Calculated properties

With HSE06 (relaxed in HSE06), we obtain for interstitial H in amorphous In-Si-O with an In/Si atomic ratio of 5/1 (155-atom sample no. 1) (remark: a learned potential made the glass; the activation energy is too high, to judge by measurements on In-Ga-Zn oxides) an activation energy for long-range migration out of the deepest trap site, charge +1 of 1.18 eV.

Calculations on interstitial H in amorphous In-W-O with an In/W atomic ratio of 5/1 (165-atom sample no. 1) with HSE06 hybrid DFT (remark: a learned potential made the glass; the activation energy is too high, to judge by measurements on In-Ga-Zn oxides) yield an activation energy for long-range migration out of the deepest trap site, charge +1 of 1.38 eV.